orthorhombic Fr<sub>2</sub>PtTe<sub>2</sub> in Immm, neutral Pt monovacancy, supercell of 35 atoms by r²SCAN -> average nearest-neighbor outward relaxation at the defect site 0.054 Å, greatest distance moved by any host atom 0.212 Å
monoclinic AsGa<sub>6</sub>P<sub>4</sub>Sb in Pm, neutral Sb-on-Ga antisite defect (site 4 of 6), supercell of 24 atoms by r²SCAN -> average nearest-neighbor outward relaxation at the defect site 0.176 Å, greatest distance moved by any host atom 0.411 Å
tetragonal La<sub>2</sub>Pt<sub>3</sub>Si<sub>4</sub>Sn in P-4m2, neutral Pt monovacancy (5-fold site), supercell of 30 atoms by r²SCAN -> average nearest-neighbor outward relaxation at the defect site -0.438 Å, greatest distance moved by any host atom 2.326 Å
SrNiCuSi in P-6m2, neutral Ni-on-Cu antisite, 32-atom cell by r²SCAN -> average nearest-neighbor outward relaxation at the defect site -0.022 Å, greatest distance moved by any host atom 0.076 Å
tetragonal GaIrZr<sub>4</sub> in I422, neutral Ir monovacancy, supercell of 24 atoms by r²SCAN -> average nearest-neighbor outward relaxation at the defect site 0.012 Å, greatest distance moved by any host atom 0.044 Å
LiSc2NbN4 in Fmm2, neutral Li vacancy, 32-atom cell by r²SCAN -> average nearest-neighbor outward relaxation at the defect site 0.049 Å, greatest distance moved by any host atom 0.066 Å
rhombohedral N<sub>8</sub>Nb<sub>3</sub>TiZr<sub>3</sub> in R-3m, neutral Zr monovacancy, supercell of 30 atoms by r²SCAN -> average nearest-neighbor outward relaxation at the defect site 0.086 Å, greatest distance moved by any host atom 0.145 Å
cubic AlPtRuZn in F-43m, neutral Zn-on-Ru antisite defect, supercell of 32 atoms by r²SCAN -> average nearest-neighbor outward relaxation at the defect site 0.055 Å, greatest distance moved by any host atom 0.087 Å
tetragonal CuIr<sub>2</sub>Ta in I4/mmm, neutral Ir monovacancy, supercell of 32 atoms by r²SCAN -> average nearest-neighbor outward relaxation at the defect site -0.031 Å, greatest distance moved by any host atom 0.073 Å
hexagonal Ca<sub>2</sub>Ir<sub>3</sub>Ti in P6<sub>3</sub>/mmc, neutral Ca-on-Ir antisite defect, supercell of 36 atoms by r²SCAN -> average nearest-neighbor outward relaxation at the defect site 0.125 Å, greatest distance moved by any host atom 0.286 Å
trigonal CNTi<sub>6</sub> in P-31c, neutral C monovacancy, supercell of 48 atoms by r²SCAN -> average nearest-neighbor outward relaxation at the defect site 0.005 Å, greatest distance moved by any host atom 0.038 Å
K2NaInSb2 in Cmce, neutral Sb vacancy (9-fold site), 24-atom cell by r²SCAN -> average nearest-neighbor outward relaxation at the defect site 0.004 Å, greatest distance moved by any host atom 0.303 Å
trigonal HgSTe<sub>2</sub>Zn<sub>2</sub> in P3m1, neutral S-on-Te antisite defect (next to 3 Hg and 1 Zn), supercell of 24 atoms by r²SCAN -> average nearest-neighbor outward relaxation at the defect site -0.195 Å, greatest distance moved by any host atom 0.326 Å
orthorhombic Ag<sub>5</sub>Pd<sub>7</sub> in Pmm2, neutral Pd monovacancy (site 3 of 5), supercell of 36 atoms by r²SCAN -> average nearest-neighbor outward relaxation at the defect site -0.026 Å, greatest distance moved by any host atom 0.039 Å
hexagonal Ni<sub>12</sub>P<sub>7</sub>U<sub>2</sub> in P-6, neutral P monovacancy (7-fold site), supercell of 42 atoms by PBEsol -> average nearest-neighbor outward relaxation at the defect site -0.023 Å, greatest distance moved by any host atom 0.118 Å
rhombohedral CdHgSTe in R3m, neutral Te monovacancy, supercell of 28 atoms by r²SCAN -> average nearest-neighbor outward relaxation at the defect site -0.455 Å, greatest distance moved by any host atom 2.741 Å
La2Pd3InSn4 in P-4m2, neutral In-on-Sn antisite (site 1 of 3), 30-atom cell by r²SCAN -> average nearest-neighbor outward relaxation at the defect site 0.025 Å, greatest distance moved by any host atom 0.035 Å
tetragonal Fe<sub>4</sub>Ga<sub>4</sub>Y<sub>3</sub> in I-42m, neutral Ga monovacancy, supercell of 33 atoms by r²SCAN -> average nearest-neighbor outward relaxation at the defect site 0.056 Å, greatest distance moved by any host atom 0.645 Å
monoclinic Mo<sub>4</sub>S<sub>3</sub>Se<sub>3</sub>Te<sub>2</sub> in Cm, neutral S monovacancy (site 3 of 3), supercell of 24 atoms by r²SCAN+D3(BJ) -> average nearest-neighbor outward relaxation at the defect site -0.034 Å, greatest distance moved by any host atom 0.085 Å
Ta3NbV2C6 in P3m1, neutral C vacancy (site 6 of 6), 48-atom cell by r²SCAN -> average nearest-neighbor outward relaxation at the defect site 0.106 Å, greatest distance moved by any host atom 0.150 Å
triclinic Ge<sub>3</sub>Si<sub>4</sub>Sn<sub>5</sub> in P1, neutral Ge monovacancy (next to 2 Si and 2 Sn), supercell of 24 atoms by r²SCAN -> average nearest-neighbor outward relaxation at the defect site -0.510 Å, greatest distance moved by any host atom 2.093 Å
tetragonal Ir<sub>2</sub>Rh in P4/mmm, neutral Ir monovacancy (next to 12 Ir), supercell of 54 atoms by r²SCAN -> average nearest-neighbor outward relaxation at the defect site -0.045 Å, greatest distance moved by any host atom 0.057 Å
tetragonal GaMoNbTi in P4mm, neutral Ti-on-Nb antisite defect, supercell of 32 atoms by r²SCAN -> average nearest-neighbor outward relaxation at the defect site -0.010 Å, greatest distance moved by any host atom 0.028 Å
monoclinic Al<sub>2</sub>AsIn<sub>2</sub>Sb<sub>3</sub> in Pm, neutral In monovacancy (next to 4 Sb), supercell of 32 atoms by r²SCAN -> average nearest-neighbor outward relaxation at the defect site -0.386 Å, greatest distance moved by any host atom 0.516 Å
trigonal B<sub>6</sub>Hf<sub>2</sub>Sc in P-31m, neutral Sc-on-Hf antisite defect, supercell of 27 atoms by r²SCAN -> average nearest-neighbor outward relaxation at the defect site 0.001 Å, greatest distance moved by any host atom 0.008 Å
TiMo2Se6 in P3m1, neutral Se vacancy (site 3 of 6), 36-atom cell by r²SCAN+rVV10 -> average nearest-neighbor outward relaxation at the defect site -0.033 Å, greatest distance moved by any host atom 0.042 Å
cubic MnS<sub>4</sub>Sc<sub>2</sub> in Fd-3m, neutral Mn-on-Sc antisite defect, supercell of 28 atoms by r²SCAN (remark: not the ground state) -> average nearest-neighbor outward relaxation at the defect site -0.063 Å, greatest distance moved by any host atom 0.098 Å
cubic PdRuV<sub>6</sub> in Pm-3, neutral Pd-on-Ru antisite defect, supercell of 32 atoms by r²SCAN -> average nearest-neighbor outward relaxation at the defect site 0.033 Å, greatest distance moved by any host atom 0.036 Å
monoclinic AsBi<sub>3</sub>S<sub>3</sub> in P2<sub>1</sub>/m, neutral Bi monovacancy (next to 1 As and 6 S), supercell of 28 atoms by r²SCAN -> average nearest-neighbor outward relaxation at the defect site 0.072 Å, greatest distance moved by any host atom 0.352 Å
CaLaPTe in R3m, neutral La vacancy, 28-atom cell by r²SCAN -> average nearest-neighbor outward relaxation at the defect site 0.068 Å, greatest distance moved by any host atom 0.150 Å
hexagonal Fe<sub>6</sub>GaGe in P-6m2, neutral Ge-on-Fe antisite defect (site 2 of 2), supercell of 24 atoms by r²SCAN -> average nearest-neighbor outward relaxation at the defect site 0.029 Å, greatest distance moved by any host atom 0.122 Å
Ti3CrTe8 in R-3m, neutral Cr-on-Ti antisite, 24-atom cell by rVV10 -> average nearest-neighbor outward relaxation at the defect site -0.046 Å, greatest distance moved by any host atom 0.051 Å